- MnMgSi$_{4}$O$_{10}$ (P4/ncc): HSE06 hybrid DFT calculated band gap 4.4 eV
- TaUK$_{2}$O$_{6}$ (Fm$\bar{3}$m): HSE06 hybrid DFT calculated band gap 3.8 eV
- Na2PaPo3 (C2/m): r²SCAN+rVV10 calculated band gap 0.9 eV
- Ba$_{10}$N$_{5}$Cl$_{4}$F (R$\bar{3}$m): HSE06 hybrid DFT calculated band gap 1.9 eV